r2SCAN meta-GGA gives LuRuSi3 [Cmmm] a net magnetic moment μ of 0.00 μB per atom.
r2SCAN meta-GGA predicts that the (1 0 0) BaPbNbVO6 surface [F-43m] has a γ_surf of 0.99 J m⁻².